Simulation summary

PBEsol on HSE06 geometries gives a pair made of a magnesium-for-gallium substitution and a zinc-for-gallium substitution in zinc blende GaP (charge -1, spin 1/2, about Cs symmetry, nucleus: P with 4 Ga at 2.35 to 2.37 Å, 3.73 Å from the atom with the most spin, mean of 2 alike) (remark: probably depends on the cell's size; the isotropic part lacks core polarization; in a test radical the isotropic part was over 25% off the all-electron value) an isotropic component of the phosphorus-31 hyperfine tensor of 8.56 MHz and a ³¹P dipolar HFC A_dip (A∥ = A_iso + 2A_dip) of 10.6 MHz.